First-principles data

[PBEsol+DMFT] LaNi2PN in Cmcm: calculated band gap = 0.0 eV
[DFT (LDA)] Y2In in P63/mmc: density of states within about 0.2 eV of the Fermi energy = 1.451 states/eV per atom
[DFT-r2SCAN] CsRbH2I4 in I422: average volume per atom = 41 Å^3/atom
[PET-OMat-S (machine-learned potential)] Ga2AlAs3 in P3m1, (0001) biaxial strain, ε∥ = +3.6%, ε⊥ = 0 (remark: without LO-TO splitting): top zone-centre optical mode = 341 cm⁻¹
[DFT-HSE06] Na2InGaTe4 in I-4, P = 8 GPa: average volume per atom = 27 Å^3/atom
[DFT-HSE06] FeNiSb in P-62m (remark: not the ground state): density of states within about 0.4 eV of the Fermi energy = 0.248 states/eV per atom, DOS spin polarization near EF = 5.47 %, maximum atom-resolved spin moment = 3.400 μB
[rev-vdW-DF2] TiRh2Zn in Fm-3m: average volume per atom = 14 Å^3/atom
[DFT-PBEsol] LiSe2 in P21/c (remark: without LO-TO splitting): top zone-centre optical mode = 358 cm⁻¹
[DFT-PBEsol] orthorhombic perovskite BiInO3 in Pna21, -1.2% biaxial strain parallel to (001): calculated minimum direct energy gap = 3.031 eV
[PET-MAD-S 1.6+D3(BJ) (machine-learned potential)] LiHfPdAl in F-43m: isotropic aggregate VP = 4.941 km s⁻¹, aggregate shear-wave velocity VS = 2.728 km s⁻¹, θD^el = 364.0 K
[r²SCAN+rVV10] W2NiAl3 in R-3m: calculated band gap = 0.0 eV
[DFT-PBEsol] LiHfRhPb in F-43m: K0 = 132 GPa
[DFT-r2SCAN] MgAu2O4 in I41/a: average volume per atom = 12 Å^3/atom
[DFT (LDA)] Bi3SbO4F4 in Cm (remark: doubtful): hole effective mass (harmonic mean over directions) = 2.688 mₑ
[DFT-r2SCAN] La2Sc3P4As in Imm2: ρ = 4.427 g cm⁻³, nearest-neighbor distance averaged over all atoms = 2.780 angstrom, a-axis lattice constant = 3.999 angstrom, b-axis lattice constant = 5.736 angstrom, cell parameter along the c axis = 20.00 angstrom, average bond length from La to its 6 closest atoms = 2.906 angstrom
[DFT (LDA)] Hf3Co3Ni3In2Ga in Imm2: calculated band gap = 0.0 eV
[DFT-PBEsol] MoRu2Si in P4/mmm (remark: without LO-TO splitting): top zone-centre optical mode = 357 cm⁻¹
[r²SCAN+rVV10] Sc6LiCd2Ga3 in Immm: density of states within about 0.4 eV of the Fermi energy = 0.661 states/eV per atom
[DFT-r2SCAN] Ga2Al3N3P2 in R3m, P = 5 GPa (remark: without LO-TO splitting): top zone-centre optical mode = 755 cm⁻¹
[DFT-r2SCAN] InAl2P3 in Imm2, P = 3 GPa: lowest Γ-point phonon frequency excluding acoustic modes (imaginary reported as negative) = 92.99 cm⁻¹, mean κ_lat (T = 300 K) = 35.76 W/m·K, average κL at 300 K (isotopically pure) = 35.84 W/m·K
[vdW-DF2] InGeTe in R-3m, same cell size and shape as InSnTe: density of states within about 0.2 eV of the Fermi energy = 0.161 states/eV per atom
[DFT-HSE06] Ba3S2Te in P-3m1, same cell size and shape as Pb3S2Te: calculated minimum direct energy gap = 1.921 eV
[DFT-PBEsol] BaSrPdAl in R3m: lowest Γ-point phonon frequency excluding acoustic modes (imaginary reported as negative) = 54.04 cm⁻¹, basal-plane resistivity due to electron-phonon scattering at 300 K = 54.89 micro-ohm cm, c-axis resistivity due to electron-phonon scattering at 300 K = 76.36 micro-ohm cm, λe-ph = 0.493, average distance an electron travels between collisions at 300 K = 3.786 nm
[vdW-DF3-opt1] SnSe2 in R-3m, P = 6 GPa: lowest Γ-point phonon frequency excluding acoustic modes (imaginary reported as negative) = 110.3 cm⁻¹
[DFT-PBEsol] MgZrPbO5 in P-1: average electron effective mass = 0.41 mₑ
[MACE-MPA-0 (machine-learned potential)] LaEr2In in P4/mmm: K0 = 52 GPa
[DFT-HSE06] KRbAuBr3F in Pm: formation energy per atom = -1.4 eV atom⁻¹
[DFT-r2SCAN] Sr4Mg4SiGe3 in Pm: formation energy per atom = -0.6 eV atom⁻¹
[r²SCAN+D3(BJ)] V2Se2BrCl in Pm: total magnetic moment per atom = 0.7 Bohr magnetons per atom
[DFT-PBEsol] HfZr2SiO8 in P-42m: stiffness matrix element C33 = 394.9 GPa, stiffness matrix element C44 = 86.10 GPa, Poisson's ratio νH in the Hill approximation = 0.323, isotropic aggregate VP = 7.345 km s⁻¹, aggregate shear-wave velocity VS = 3.759 km s⁻¹, θD^el = 573.9 K
[rev-vdW-DF2] InCdBiBr5Cl in P1 (remark: doubtful: it includes the strain energy of another functional's geometry): formation energy per atom = -1.0 eV atom⁻¹
[DFT-PBEsol] HgZnSSe in P63mc: stiffness matrix element C33 = 108.8 GPa, stiffness matrix element C44 = 18.68 GPa, Poisson's ratio νH in the Hill approximation = 0.347, isotropic aggregate VP = 3.705 km s⁻¹, aggregate shear-wave velocity VS = 1.793 km s⁻¹, θD^el = 208.7 K